Simulation summary

PET-OMat-S (machine-learned potential) predicts that the Mn_Fe defect in L21 Co₂FeAl (1/8 substitution) has a substitution energy of -0.1 eV.

PET-OMat-S (machine-learned potential) predicts that the As_S defect (next to 1 Cd and 3 Zn) in Cd₄Zn₂S₃Se₃ (#156) (1/9 substitution) has a substitution energy of 1.6 eV.

GGA-PBEsol predicts that the Ga_Zn defect in NaTl-type LiZn (#227) (1/16 substitution) (remark: doubtful: it includes the strain energy of another functional's geometry) has a substitution energy of -0.4 eV.

r²SCAN predicts that the Ga_Sn defect in Ag-Sn compound AgSn₂ (#225) (1/16 substitution) has a substitution energy of 0.1 eV.